We ran LAK on r2SCAN geometries on an In atom (bonded to 5 O; 3.42 Å from the defect) at an O vacancy (charge 0; the missing O was bonded to 1 In and 2 Ga; nearest metals In at 1.6 Å, Ga at 1.7 Å, Ga at 2.9 Å, In at 3.1 Å and Zn at 3.4 Å) in amorphous In-Ga-Zn oxide (In:Ga:Zn = 1:2:1) (remark: such values missed their lab check, which had only other elements; a learned potential made the glass; includes a lasting rearrangement of the glass) and found that its ¹¹⁵In C_Q is 197 MHz.
We ran B2GP-PLYP-D3(BJ)//ωB97X-D3(BJ) on polar dissociation of [ZnCl2]2(g) into ZnCl2⁺ and ZnCl2⁻ by electron impact (remark: not checked against measurements) and found that its thermodynamic threshold (T = 0 K) is 11.54 eV.